First-principles data

formula & theory & remark & activation barrier from the separately adsorbed reactants [eV] \\
\hline
C$_2$H$_5$* + O* → CH$_3$CH* + OH* on Rh(100) & rev-vdW-DF2 & this method missed its lab check & 0.83 \\
C$_2$H$_5$* + O* → C$_2$H$_4$* + OH* on Ir(100) & RPBE//rev-vdW-DF2 & a lower path, on which other bonds change too, may exist & 0.94 \\
the reaction Al(CH3)3F* + MoF5* → Al(CH3)2F* + Mo(CH3)F5* on Mo(111) & optB88-vdW//rev-vdW-DF2 & the same calculation in rev-vdW-DF2 missed its lab check; only an estimate, as no saddle converged; further bonds break past the saddle & 1.74 \\